Calculated properties

According to TPSS, ZrPCl in P-4m2 (at 0.5 GPa) has a computed bandgap of 0.55 eV. At the hybrid DFT (HSE06) level, H4NF in P6_3mc shows a computed bandgap of 7.77 eV. At the HSE06@PBE level, Mo4Se7S in Cm shows a computed bandgap of 1.14 eV. According to DFT-PBEsol, ScInAlN3 in P3m1 (on the lattice of ScGaAlN3) has a computed bandgap of 1.62 eV. According to DFT-PBEsol, Au4GeSiSb4 in Amm2 (same cell size and shape as Au4PbSiSb4) has a computed bandgap of 0.00 eV. As measured, In0.5Ga0.5P (R3m) has a band gap of 1.85 eV (CuPt-ordered, 298 K, ordered alloy, smallest gap observed). According to GW (G0W0 from PBEsol), CuPt-ordered In0.5Ga0.5P has a computed bandgap of 1.18 eV. In experiments on CdSe (F-43m), the band gap is 1.71 eV (zinc blende). According to HSEsol, zinc-blende CdSe in F-43m has a computed bandgap of 1.38 eV. At the DFT-PBE level, Mg3CTe in Pm-3m (+1.6% biaxial strain in the (001) plane) shows a computed bandgap of 0.70 eV. According to DFT-PBEsol, LiAgTaNbO6 in R3 (same cell size and shape as NaLiTaNbO6) has a computed bandgap of 2.06 eV. In the lab, unstrained SiSe2 (phase not stated) shows a band gap of 2.4 eV. According to DFT (LDA), orthorhombic SiSe2 (under biaxial strain of +3% in the (100) plane) has a computed bandgap of 1.59 eV. According to GW (G0W0 from PBEsol), ordered ZnS0.5Se0.5 in P-4m2 has a computed bandgap of 2.37 eV. At the DFT (LDA) level, TaNbO5 in Pm (under uniaxial strain of +2% in the [001] direction, other dimensions fixed) (remark: doubtful) shows a computed bandgap of 2.05 eV. According to HSEsol, an atomically thin sheet of TiSnF8 (+1% equibiaxial in-plane strain) has a computed bandgap of 6.03 eV. At the HSE06@PBE level, ZrSi4C5 in I-4 shows a computed bandgap of 2.57 eV. As measured, unstrained ScN (Fm-3m) has a band gap of 0.9 eV. According to PBE0, ScN in P6_3/mmc (under biaxial strain of -0.75% in the (0001) plane) has a computed bandgap of 2.11 eV. At the hybrid DFT (HSE06) level, KLaHf2O6 in I-42m shows a computed bandgap of 5.61 eV. At the revPBE level, Ag5NiSn2 in Pmm2 shows a computed bandgap of 0.00 eV. At the GW (G0W0 from PBE) level, ordered Si0.875Ge0.125 in P-43m shows a computed bandgap of 0.85 eV. According to rSCAN, In2GaAlSb4 in Pmm2 has a computed bandgap of 0.52 eV. At the WC level, LaAgO3 in Pm-3m shows a computed bandgap of 0.00 eV. According to rev-vdW-DF2, PbCdSSe in R3m has a computed bandgap of 0.71 eV. According to DFT-PBE, an atomically thin sheet of TiVP2S6 (-0.8% equibiaxial in-plane strain) (remark: doubtful) has a computed bandgap of 0.00 eV. In the lab, CeO2 (Fm-3m) shows a band gap of 3.2 eV (cubic). According to DFT (r2SCAN), ceria (CeO2) has a computed bandgap of 2.16 eV. At the DFT-PBE level, ordered Cd0.5Zn0.5O in R3m (under biaxial strain of -0.5% in the (0001) plane) (remark: doubtful: so small a gap may close between the k-points) shows a computed bandgap of 0.06 eV.